Computed values

Compound & Functional & Remark & Result \\
\hline
non-crystalline Sn$_{0.42}$In$_{0.31}$Ga$_{0.27}$O$_{1.71}$ & r²SCAN+rVV10 & a learned potential made the glass & specific heat capacity in the harmonic approximation at 500 K 0.459 J/g·K; specific heat capacity in the harmonic approximation at 600 K 0.474 J/g·K \\
amorphous Al94Zr6 oxynitride with 12% N & r²SCAN+rVV10 & a learned potential made the glass & specific heat capacity in the harmonic approximation at 500 K 0.947 J/g·K; specific heat capacity in the harmonic approximation at 600 K 0.997 J/g·K \\
non-crystalline Si$_{0.53}$Y$_{0.3}$Al$_{0.17}$O$_{1.765}$ & r²SCAN+rVV10 & a learned potential made the glass & specific heat capacity in the harmonic approximation at 500 K 0.764 J/g·K; specific heat capacity in the harmonic approximation at 600 K 0.805 J/g·K \\
non-crystalline Bi$_{0.7}$Nb$_{0.14}$Ta$_{0.09}$Ti$_{0.07}$O$_{1.765}$ & r²SCAN+rVV10 & a learned potential made the glass & specific heat capacity in the harmonic approximation at 500 K 0.305 J/g·K; specific heat capacity in the harmonic approximation at 600 K 0.313 J/g·K \\
amorphous Hf61Zr21La18 oxide & r²SCAN+rVV10 & a learned potential made the glass & specific heat capacity in the harmonic approximation at 500 K 0.356 J/g·K; specific heat capacity in the harmonic approximation at 600 K 0.367 J/g·K \\
non-crystalline In$_{0.09}$Se$_{0.91}$ & r²SCAN+rVV10 & a learned potential made the glass & specific heat capacity in the harmonic approximation at 500 K 0.299 J/g·K; specific heat capacity in the harmonic approximation at 600 K 0.300 J/g·K \\
non-crystalline Ge$_{0.31}$Sb$_{0.33}$Te$_{0.36}$ & r²SCAN+rVV10 & a learned potential made the glass & specific heat capacity in the harmonic approximation at 500 K 0.227 J/g·K; specific heat capacity in the harmonic approximation at 600 K 0.228 J/g·K \\
a-Co$_{0.87}$Nb$_{0.13}$ & r²SCAN & a learned potential made the glass; some cells are partly ordered & specific heat capacity in the harmonic approximation at 500 K 0.383 J/g·K; specific heat capacity in the harmonic approximation at 600 K 0.386 J/g·K \\
non-crystalline Ge$_{0.16}$Te$_{0.22}$Se$_{0.62}$ & r²SCAN+rVV10 & a learned potential made the glass & specific heat capacity in the harmonic approximation at 500 K 0.277 J/g·K; specific heat capacity in the harmonic approximation at 600 K 0.278 J/g·K \\
non-crystalline La$_{0.49}$Hf$_{0.23}$Zr$_{0.16}$Sc$_{0.12}$O$_{1.695}$ & r²SCAN+rVV10 & a learned potential made the glass & specific heat capacity in the harmonic approximation at 100 K 0.158 J/g·K; specific heat capacity in the harmonic approximation at 150 K 0.231 J/g·K; specific heat capacity in the harmonic approximation at 200 K 0.284 J/g·K; specific heat capacity in the harmonic approximation at 250 K 0.321 J/g·K; specific heat capacity in the harmonic approximation at 300 K 0.347 J/g·K; specific heat capacity in the harmonic approximation at 400 K 0.378 J/g·K \\
a-Co$_{0.65}$Nb$_{0.16}$B$_{0.19}$ & r²SCAN & a learned potential made the glass & specific heat capacity in the harmonic approximation at 500 K 0.427 J/g·K; specific heat capacity in the harmonic approximation at 600 K 0.434 J/g·K \\
amorphous Si78P12La10 oxide & r²SCAN+rVV10 & a learned potential made the glass & specific heat capacity in the harmonic approximation at 100 K 0.243 J/g·K; specific heat capacity in the harmonic approximation at 150 K 0.370 J/g·K; specific heat capacity in the harmonic approximation at 200 K 0.476 J/g·K; specific heat capacity in the harmonic approximation at 250 K 0.564 J/g·K; specific heat capacity in the harmonic approximation at 300 K 0.638 J/g·K; specific heat capacity in the harmonic approximation at 400 K 0.752 J/g·K \\
amorphous Si82Al18 oxynitride with 68% N & r²SCAN+rVV10 & a learned potential made the glass & specific heat capacity in the harmonic approximation at 500 K 0.966 J/g·K; specific heat capacity in the harmonic approximation at 600 K 1.03 J/g·K \\
non-crystalline SiBO$_{x}$N$_{y}$ (Si:B = 87:13, O:N = 43:57) & r²SCAN+rVV10 & a learned potential made the glass & specific heat capacity in the harmonic approximation at 500 K 0.987 J/g·K; specific heat capacity in the harmonic approximation at 600 K 1.06 J/g·K \\
non-crystalline Ta$_{0.83}$Al$_{0.17}$O$_{2.33}$ & r²SCAN+rVV10 & a learned potential made the glass & specific heat capacity in the harmonic approximation at 100 K 0.132 J/g·K; specific heat capacity in the harmonic approximation at 150 K 0.195 J/g·K; specific heat capacity in the harmonic approximation at 200 K 0.245 J/g·K; specific heat capacity in the harmonic approximation at 250 K 0.283 J/g·K; specific heat capacity in the harmonic approximation at 300 K 0.313 J/g·K; specific heat capacity in the harmonic approximation at 400 K 0.352 J/g·K \\
non-crystalline Hf$_{0.52}$Al$_{0.31}$Si$_{0.17}$O$_{1.845}$ & r²SCAN+rVV10 & a learned potential made the glass & specific heat capacity in the harmonic approximation at 100 K 0.137 J/g·K; specific heat capacity in the harmonic approximation at 150 K 0.213 J/g·K; specific heat capacity in the harmonic approximation at 200 K 0.276 J/g·K; specific heat capacity in the harmonic approximation at 250 K 0.326 J/g·K; specific heat capacity in the harmonic approximation at 300 K 0.364 J/g·K; specific heat capacity in the harmonic approximation at 400 K 0.417 J/g·K \\